First-principles data

Crystal & Space group & Functional & Spin-orbit-induced spin splitting in the valence band [meV] & VB spin-splitting coefficient α [eV Å] & CB spin splitting [meV] & Spin-splitting coefficient α$_{CB}$ [eV Å] \\
\hline
HfNaKS$_3$ & C2/m, #12 & r²SCAN + SOC & 0.00 & 0.00 & 0.00 & 0.00 \\